Computed values

crystal; space group; case; theory; remark; γ_us (normal relaxation only) [mJ/m²]; position of the unstable stacking fault as a fraction of the slip vector (normal relaxation only)
Co-Sn compound CoSn; P6/mmm; 1/3[2-1-10](01-10) slip, between atomic planes 1.51 Å apart; DFT (r2SCAN); "not checked against measurements; an electronic state is unsure; a lower, probably false magnetic state was set aside"; 1418; 0.48